DFT results

crystal; symmetry; system; method; remark; result; experiment
Si2P2S; Cmc21; -; GGA-PBE; -; electron band mass 0.35 m0; -
hexagonal magnesium diboride(11-20) surface; -; 10.6 Å film; LDA; -; workfunction 4.67 eV; -
AlGaIn4N6; No. 156; substitutional oxygen on the nitrogen site (site 4 of 6), 1 in 18; LDA; doubtful: it includes the strain energy of another functional's geometry; energy of substitution -2.26 eV; -
Al5GaN6; No. 146; substitutional carbon on the nitrogen site (site 4 of 4), 16.7% C; r²SCAN; -; "a 5.501 Å; c lattice constant 14.95 Å; average bond length at the dopant site (4 nearest neighbors) 1.983 Å; atomic volume change ΔΩ/Ω_0 3.092 %"; -
bcc molybdenum(001) surface; -; 12.6 Å film; GGA-PBE; -; surface energy per unit area 3.21 J/m²; Mo (Im-3m): mean surface energy 1.96 J/m² (solid-vapor, at the melting point)
ordered PbS0.6Te0.4(11-20) surface; No. 166; 4.3 Å film; GGA-PBEsol; -; surface energy per unit area 0.25 J/m²; -
spinel-type AlFe2O4; -; -; GGA-PBEsol; -; maximum site-projected spin moment 3.822 Bohr magnetons; -
ordered W0.5Mo0.5O3; No. 31; nanosheet, 1 layer; r2SCAN0; doubtful; VBM depth below vacuum 9.86 eV; -
hexagonal zinc selenide; -; substitutional phosphorus on the selenium site, under +2% of biaxial strain in the (0001) plane, 1 in 18; GGA-PBE; -; "a 4.131 Å; c lattice constant 6.543 Å; average bond length at the dopant site (4 nearest neighbors) 2.350 Å; atomic volume change ΔΩ/Ω_0 -0.341 %"; -
Ga2InN3(010) surface; No. 44; 5.0 Å film; MACE-MPA-0 (machine-learned potential); -; surface energy per unit area 1.46 J/m²; -
MgCdZnTe3; P63mc; (10-10) surface, 11.6 Å film; PET-OMAD-S (machine-learned potential); -; surface energy per unit area 0.25 J/m²; -
Al3Mg2La; No. 191; substitutional copper on the magnesium site, 1 in 12; PET-OMat-S (machine-learned potential); -; energy of substitution -0.51 eV; -
Al4As3F3(010) surface; No. 8; 5.9 Å film; PET-MAD-S 1.6 (machine-learned potential); -; surface energy per unit area 0.62 J/m²; -
zinc silicon nitride(11-20) surface; No. 160; 4.6 Å film; GGA-PBE; -; VBM depth below vacuum 5.55 eV; -
RbBSe3(001) surface; No. 14; 11.9 Å film; HSE06@PBE; -; theoretical direct band gap 2.549 eV; -
antimony; -; thin (11-20)-oriented layer, about 11 Å thick; PW91; -; theoretical energy gap 0.00 eV; -